gas-phase reaction Al(CH3CH(CH2)CH3)2(CH2CHCH2) → Al(CH3CH(CH2)CH3)(CH2CHCH2)(CH3CHCH2) + CH3
functional: ωB97M(2)//PBE0-D3(BJ)
remark: not checked against measurements
298 K enthalpy of reaction: 331.1 kJ mol⁻¹

OH-terminated m-ZrO$_{2}$(-111) (4.5 bridging OH nm⁻²), C atom (in C9H17N2O3Zr; bonded to 3 H and N; one of 4 alike) of the adsorbed product of the step O-Zr(C5H5)(NMe2)2* + O3 → O-Zr(NMe2)2(C5H5O3)* (earlier: ZrCp(NMe2)3 binds at O-H and loses NMe2 as HNMe2), surface concentration Γ = 0.75 nm⁻²
functional: r2SCAN on r2SCAN+rVV10 geometries
remark: the product may have lower forms
initial-state Bader charge of C (no core hole): 0.37 e
C Bader charge (core-hole state, incl. hole charge): -0.77 e
Bader electrons gained by the adsorbate upon core-hole creation (overestimates the charge transfer): 0.16
spread of initial-state C 1s binding-energy shifts over like sites (maximum minus minimum): 0.38 eV

reaction Mo(C6H6)* + O* → Mo(cyclo[CCHCHCHCHCH])* + OH* on Mo(111)
functional: RPBE//rev-vdW-DF2
remark: this method puts whole depositions too far uphill
Δ$_{r}$E for separately adsorbed species: 0.65 eV

a-InGaZnO (In:Ga:Zn = 1:3:2), O atom (bonded to 2 In and 1 Ga; 3.71 Å from the defect) at an O vacancy holding one H (charge +1; as H on metal; the missing O was bonded to 2 Ga and 1 Zn; nearest metals Ga at 1.9 Å, Zn at 1.9 Å, Ga at 2.4 Å, Ga at 3.7 Å and Zn at 3.9 Å)
functional: r²SCAN
remark: not checked against measurements; a learned potential made the glass; without the cell's charged background, about 0.2 eV higher per unit of positive charge; with the core hole its sign may differ
ΔE$_{B}$(O 1s, initial state) with respect to the pristine-film O average: -0.80 eV
change in the atom's initial-state O 1s binding energy on introducing the defect: 0.09 eV

InGaZnO$_{4}$ in the amorphous state, In atom (neighbours O at 2.06, 2.08, 2.19 and 2.27 Å; H at 1.85 Å; nearest metal In at 3.13 Å; 1.85 Å from the defect) at an O vacancy holding two H (charge +2; as one H on metal and a hydroxyl; the missing O was bonded to 2 In and 1 Zn; nearest metals In at 2.0 Å, In at 2.3 Å, Zn at 2.7 Å, Ga at 3.4 Å and Ga at 3.6 Å)
functional: r2SCAN ΔSCF
remark: not checked against measurements; a learned potential made the glass; the structure isn't a minimum in HSE06; without the cell's charged background, about 0.2 eV higher per unit of positive charge
In 3d core-level shift (CLS) from the mean In binding energy in the pristine film: 0.52 eV

W(110) (clean surface), reaction Hf(NEtMe)4 → Hf(NEtMe)3* + NEtMe* (Hf(NEtMe)4 = tetrakis(ethylmethylamido)hafnium) at a full inhibitor layer of trimethoxy(propyl)silane (bound by Si(nPr)(OMe)3 → SiC5H13O2* + CH2O* + ½ H2; 2.0 per nm²), lateral cell area 1.48 nm², under 10 Pa of gas
functional: transition-state theory on optB88-vdW//r2SCAN+rVV10
remark: not checked against measurements; from a constrained structure, not a true saddle; the inhibitors move aside, over an unknown barrier; with estimated vibrations
lg(k/s⁻¹) for the reaction starting from the adsorbed state, 250 °C: -30.1

In-Ga-O in the amorphous phase (In:Ga at. ratio 1:5), O atom (bonded to 2 Ga; to 3 Ga without the defect; 2.75 Å from the defect) at an O vacancy (charge 0; the missing O was bonded to 2 In and 2 Ga; nearest metals In at 2.0 Å, In at 2.0 Å, Ga at 2.1 Å, Ga at 2.5 Å and Ga at 3.1 Å)
functional: r²SCAN
remark: such values missed their lab check; a learned potential made the glass
¹⁷O quadrupolar coupling constant C_Q: 5.27 MHz
quadrupole asymmetry parameter η: 0.89

missing C atom near the interface of SiO$_{2}$ on the polar faces of 4H-SiC, site bound to 4 Si in 4H-SiC, 3.8 Å from interface 1, where its (0001) silicon face meets SiO$_{2}$
functional: HISS
remark: one site in one model; the same calculation in HSE06 missed its lab check
+2/+1 CTL referenced to the 4H-SiC VBM: 1.73 eV
+1/0 CTL referenced to the 4H-SiC VBM: 1.96 eV
0/-1 CTL referenced to the 4H-SiC VBM: 3.03 eV
-1/-2 CTL referenced to the 4H-SiC VBM: 3.03 eV

interstitial H at the coincidence interface of Al3Sc(111) with two sheets of graphene, one solute atom per 0.87 nm², matched at 3:16 surface cells, rotated by 30°, graphene strained by 1.8% and 1.8%
functional: r2SCAN+rVV10
remark: the same calculation in r2SCAN missed its lab check; an idealized interface, with no sites tried inside the graphene
segregation-induced change in the ideal work of separation per solute atom left on the graphene side (Rice-Wang, negative = embrittling): 1.90 eV
change in the work of separation per area (solute on the graphene fracture surface): 0.35 J/m²

gaseous Ru(EtCp)2, name: bis(ethylcyclopentadienyl)ruthenium
functional: binary-encounter-Bethe (BEB) theory on Hartree-Fock orbitals with an ωB97M-V threshold
remark: not checked against measurements; Hartree-Fock's electronic state may differ from DFT's
⟨σ$_{ion}$ v⟩ for Maxwellian electrons at kT_e = 2 eV: 1.8e-15 m³/s
⟨σ$_{ion}$ v⟩ for Maxwellian electrons at kT_e = 3 eV: 1.1e-14 m³/s
⟨σ$_{ion}$ v⟩ for Maxwellian electrons at kT_e = 5 eV: 5.8e-14 m³/s
⟨σ$_{ion}$ v⟩ for Maxwellian electrons at kT_e = 10 eV: 2.7e-13 m³/s

gaseous PO2H, name: hydridodioxophosphorus
functional: binary-encounter-Bethe (BEB) theory on Hartree-Fock orbitals with an ωB97M-V threshold
remark: not checked against measurements
σ$_{ion}$ (total, electron impact, 200 eV): 4.57 Å²
σ$_{ion}$ (total, electron impact, 500 eV): 2.84 Å²
σ$_{ion}$ (total, electron impact, 1000 eV): 1.76 Å²

breaking of the silicon–silicon bond in Si(GeH$_{3}$)$_{2}$(OH)-SiH$_{3}$ (a molecular model of SiGe) by the OH⁻ ion in water, 3 additional explicit water molecules, 1 M etchant, associative mechanism
functional: PBE0-D3(BJ)/SMD//B3LYP-D4
remark: this method missed its lab check
ΔG‡ at 25 °C (maximum rise in G from the reactants or any prior minimum): 63.6 kJ mol⁻¹
log10 of the Eyring rate constant per bond (s⁻¹) at 25 °C and 1 M etchant: 1.7

Rh (Fm-3m), Br trapped at a vacancy, Br next to 12 Rh, including the vacancy's formation, Br taken from Br2 gas
functional: PBEsol on rescaled r2SCAN geometries
remark: not checked against measurements
dissolution energy neglecting zero-point vibrations: 2.80 eV
dissolution energy with r2SCAN zero-point correction: 2.80 eV

Sn$_{2}$Au$_{7}$Rb$_{4}$ (R-3m, #166), r2SCAN-relaxed structure
functional: r2SCAN + Boltzmann transport with a constant mean free path
remark: this method missed its lab check
apparent carrier density 1/(e·abs(⟨R$_{H}$⟩)) at 295 K: 0.486 ×10²² cm⁻³
carrier Hall mobility normalised to a mean free path of 1 nm at 295 K: 2.79 cm²/(V s)

substrate-free GeO$_{2}$ film (tetragonal rutile, P42/mnm) with (110) orientation and 4 layers of cations, 2×1 lateral supercell (A = 36 Å²), top and bottom surfaces each carrying 2 H$_{2}$O
functional: LDA on r2SCAN+rVV10 geometries
remark: not checked against measurements; sensitive to the arrangement of H
absolute difference in E$_{vac}$ between the top and bottom surfaces: 0.00 eV

the aqueous cleavage of the Si-Si bond of SiH(OH)2-SiH3 (a cluster model of silicon) by HF2⁻, 3 further explicit waters, etchant at 1 mol/L, associative path
functional: r2SCAN-D4/SMD//B3LYP-D4
remark: this method missed its lab check; the change with temperature is unreliable
log10 of the Eyring rate constant per bond (s⁻¹) at 80 °C and 1 M etchant: 4.2

reactant complex of the gas-phase reaction Al(CH3CH(CH3)O)(CH3)2 + SiH3NHSiH3 → Al(N(SiH3)2)(CH3)2 + CH3CH(CH3)OH, singlet; second reactant: a molecular model of an imide bridge; surface modeled: silicon nitride
functional: ωB97M-V//ωB97X-D3(BJ)
remark: not checked against measurements
H(298 K) − ΣH(free reactants, 298 K): -71.8 kJ mol⁻¹

bare α-Al2O3(0001), intact adsorbed SiCl4, coverage 0.73 per nm²
functional: r2SCAN on r2SCAN+rVV10 geometries
remark: at best metastable, as a reacted form is lower
change in the vacuum energy level from the adsorbate-free to the adsorbate-covered surface: -0.37 eV

polar orthorhombic (Pca21) ZrO2 with Sr on 3.12% of the cation sites and compensating vacancies on 1.56% of the O sites, (111) film at +1% biaxial strain, one quasi-random Zr31SrO63 cell
functional: PBEsol
remark: not checked against measurements
cell parameter a: 5.288 Å
lattice parameter b: 5.076 Å
unit-cell dimension along the c axis: 5.109 Å

AlMe2Cl adsorbed on the bare Au(111) surface, 0.86 intact molecules per nm²
functional: rev-vdW-DF2
remark: the real surface's reconstruction is left out
shortest Al_ads–Au_surf bond distance: 2.81 Å

electron-impact cracking of CoO(OH)$_{2}$ gas to CoO(OH)⁺ + OH + 2e⁻
functional: B2GP-PLYP-D3(BJ)//ωB97X-D3(BJ)
remark: not checked against measurements; a ground state's spin is unsure
thermochemical threshold at 0 K: 12.29 eV

gas-phase reaction SnCl4(NMe3) → SnCl4 + NMe3
functional: ωB97M-V//PBE0-D3(BJ) in PySCF
remark: not checked against measurements
bond dissociation energy at 298 K (as an enthalpy): 76.4 kJ mol⁻¹

ordered Sc$_{0.125}$Al$_{0.875}$N (Cm, #8), tungsten at an interstitial site, alloy with ordered site occupancies
functional: G0W0 from r2SCAN + r2SCAN relaxation energies
remark: a lower state may be missing; spin-orbit coupling matters here, and is left out; less sure for a partly filled d or f shell; the host's gap may be too narrow; not converged with the cell's size; not checked against measurements
transition level ε(+/0) measured from the VBM: 4.39 eV

TiN(100) (clean surface), surface Ti atom (bonded to 5 N, and to O of the adsorbate; 0.1 Å below the adsorbate-free surface's top heavy atom; one of 2 alike) beside intact adsorbed tBuCOOH, surface concentration Γ = 0.86 nm⁻²
functional: PBEsol ΔSCF on r2SCAN+rVV10 geometries
remark: its lab check passed, but had no case like this; its calibration, in a metal, may not carry over; at best metastable, as a reacted form is lower
binding energy of the Ti 2p3/2 photoemission line (zero at the Fermi level, calibrated using one measured line): 454.82 eV